Calculated properties

DFT-PBEsol run on Al2TaNbO8 (Cm) finished: shortest center-to-vertex distance in the Ta coordination polyhedron = 1.809 Å, longest center-to-vertex distance in the Ta coordination polyhedron = 2.264 Å
DFT-PBEsol run on MoTiN (No. 156) finished: density of states within about 0.2 eV of the Fermi energy = 0.401 states/eV per atom, mean magnitude of the group velocity on the Fermi surface = 4.947 10⁵ m/s, GH = 133.6 GPa, isotropic Young's modulus in the Voigt–Reuss–Hill (VRH) scheme = 339.5 GPa, elastic stiffness constant C11 = 461.4 GPa, elastic stiffness constant C12 = 108.4 GPa
DFT (LDA) run on GaInSb2 (No. 156) finished: ΔHf = -0.10 eV atom⁻¹
DFT-r2SCAN run on NiBa3P2O9 (No. 194) finished: theoretical Eg sampled on the k-grid (possibly larger than the full-zone gap, set to 0 when less than 0.1 eV) = 1.57 eV